In0.13Ge0.25Se0.62 glass | r2SCAN (remark: a learned potential made the glass) | static dielectric constant: 14.044
Ge0.27Se0.73 glass | r2SCAN (remark: a learned potential made the glass) | static dielectric constant: 7.708